Task: estimate the r²SCAN+U result for orthorhombic V3OF7 (space group C222_1, orthorhombic).
Answer: electron density-of-states effective mass 3.5 m₀, effective conduction band density of states (300 K) 1.6e+20 cm^-3, energy offset of the next same-spin conduction band 0.00 eV, separation between the spin-up and spin-down conduction band minima 1.31 eV, mh* 11 m₀ and hole DOS effective mass 9.4 m₀

Q: What does HSE give for LaHfTa3O11 (space group C2)?
A: The calculated Eg is 5.0 eV.

Q: What does r²SCAN+rVV10 give for C10H17N5O5 (space group P21)?
A: The average C Bader charge is 0.78 e, the average H Bader charge is 0.30 e, the average O Bader charge is -1.28 e and the average N Bader charge is -1.30 e.

Q: What does r²SCAN+rVV10 give for rhombohedral ordered Zr0.75Ti0.25Se2 (space group R-3m, rhombohedral)?
A: The shortest Ti–Se distance is 2.59 angstrom and the shortest Zr–Se distance is 2.68 angstrom.

Q: What does r²SCAN give for cubic HfFeNi4 (space group F-43m, cubic)?
A: The closest Ni–Ni contact distance is 2.34 angstrom, the shortest Fe–Ni distance is 2.77 angstrom and the shortest Hf–Ni distance is 2.77 angstrom.

Q: What does HSE give for orthorhombic barium bromide?
A: The calculated minimum vertical gap between the valence and conduction bands is 5.34 eV, the calculated band-gap energy (incl. SOC) is 5.16 eV and the calculated smallest direct gap including spin–orbit coupling (SOC) is 5.16 eV.

Task: estimate the r²SCAN result for Ba2RhPtIn4 (space group Amm2).
Answer: bandwidth of hyperbolic dispersion 0.00 eV and ⟨ε2^inter⟩ (800–2500 nm) 32

Q: What does r²SCAN give for orthorhombic Y2Mg3Ga4 (space group Cmce, orthorhombic)?
A: The Fermi-level density of states is 0.43 per eV per atom.

Task: estimate the r²SCAN+rVV10 result for rhombohedral La8As3Te4S (space group R-3m, rhombohedral).
Answer: bulk modulus B 66 GPa

Task: estimate the r²SCAN+rVV10 shifted to the HSE06 gap result for monoclinic HgRuBr6 (space group C2/m, monoclinic).
Answer: RI (long-wavelength limit) 2.60, electronic contribution to the dielectric constant 6.75, refractive index n (λ = 589 nm) 2.49, Δn (long-wavelength limit) 0.331, optical anisotropy Δn (589 nm) 0.332 and absorption threshold for vertical transitions at α = 1 μm⁻¹ 1.62 eV

Task: estimate the r²SCAN+rVV10 result for tetragonal KPbAcCl6 (space group P4_2nm, tetragonal).
Answer: average Bader volume of K 21.0 Å^3, average Bader volume of Pb 24.6 Å^3, average Bader volume of Ac 25.1 Å^3 and average Bader volume of Cl 37.8 Å^3

Q: What does r²SCAN+rVV10 shifted to the HSE06 gap give for Ba2SrTe3 (space group Immm)?
A: The calculated offset of the absorption onset above the band gap is 0.46 eV, the absorption threshold for vertical transitions at α = 10 μm⁻¹ is 2.99 eV, the absorption coefficient at 589 nm from direct transitions is 0.00 per μm and the η_max of an ideal 0.5 μm thick solar cell (direct transitions only) is 6.0 %.

Task: estimate the r²SCAN+U+rVV10 result for cubic Rb2NaMnBr6 (space group Fm-3m, cubic).
Answer: magnetic polarization J 0.15 T and spin polarization at EF 100 %

Q: What does r²SCAN give for tetragonal La2Rh4GaGe3 (space group P-4m2, tetragonal)?
A: The bandwidth of hyperbolic dispersion is 0.00 eV and the ⟨ε2^inter⟩ (800–2500 nm) is 40.

Task: estimate the HSE result for trigonal Cs3PbMn2Cl9 (space group P-3m1, trigonal).
Answer: calculated Eg 4.4 eV

Q: What does r²SCAN give for tetragonal TiRh2Ir (space group P4/mmm, tetragonal)?
A: The unscreened plasma energy of the conduction electrons is 6.24 eV, the lowest of the three principal unscreened plasma energies is 6.01 eV, the energy of the lowest-lying plasmon is 9.69 eV, the solar absorptance of an opaque sample is 34 %, the luminous transmittance of a 10 nm thick film is 8 % and the bandwidth of hyperbolic dispersion is 0.00 eV.